crystal & system & functional & remark & Bader charge of S with the core hole (hole charge included) [e] & increase in the adsorbate's Bader electron population with the core hole (an overestimate of the charge transfer) \\
\hline
Si(100)-(2×1), with one Cl on each dimer atom & S atom (in Cl2S, which has no bond to the surface; bonded to 2 Cl) of reacted SOCl2 (split into Cl2S (with no bond to the surface) and O (on Si)), coverage 0.85 per nm² & r²SCAN on r²SCAN+rVV10 geometries & other products may be lower; less sure, as electrons probably drifted into a level that the hole pulls down & 0.47 & 0.18 \\